formula & space group & method & remark & result \\
\hline
La2Rh3Bi & R-3m, No. 166 & r2SCAN+rVV10 & - & net magnetic moment 0.00 μB/atom \\
Lu3SbS6 (01-12) surface & R3, No. 146 & r2SCAN+rVV10 & - & surface energy 0.63 J/m2 \\
GaP doped with Mg to 2×10¹³ cm⁻³ at a strain of +0.6% & - & effective-mass theory with HSE06 parameters and dopant level & the next with an even envelope & splitting to the next level 32.6 meV \\
zirconium disulphide & P63mc, No. 186 & r2SCAN+D4 & - & volume 23.5 Å³/atom \\
10 um 2H-GaP with 6E15/cm3 doping & - & PBEsol & - & energy above the binaries 5.8 meV per atom \\
SrSc2Cu7 & R-3m, No. 166 & r2SCAN & - & density 5.64 g/cm³; cohesive energy 3.79 eV/atom; states at Fermi level 0.459 per eV per atom \\
HgCdO2 & C2/m, No. 12 & HSE06 & - & computed band gap 1.96 eV \\
Ag2MgBr4 & Fd-3m, No. 227 & r2SCAN+rVV10 & - & density 4.91 g/cm³; energy above competing phases 63 meV/atom; cohesive energy 2.93 eV/atom \\
Ba2IrGa & Pmmn & r2SCAN & - & net magnetic moment 0.00 μB/atom \\
YAgTe2 & P-421m, No. 113 & r2SCAN+rVV10 & - & volume 29.3 Å³/atom \\
K2CdGeO4 & I-4, No. 82 & HSE06 & - & computed band gap 4.05 eV \\
SrLu11Ir12 & P4/mmm, No. 123 & r2SCAN & - & density 15.81 g/cm³; energy above competing phases 42 meV/atom; cohesive energy 6.54 eV/atom; states at Fermi level 0.40 per eV per atom \\
BaAu2 & P6/mmm, No. 191 & PBE & - & formation energy -0.76 eV/atom \\
CuZn3Po4 & P-43m, No. 215 & r2SCAN+rVV10 & - & net magnetic moment 0.00 μB/atom \\
cation-first GaInAsSb/InAs interface with InAs under −0.5% strain & - & PBE & positive if it keeps its carrier in the second material & valence band offset -0.298 eV; conduction band offset 0.172 eV \\
B4AsP3 & P-43m, No. 215 & r2SCAN & - & volume 12.2 Å³/atom \\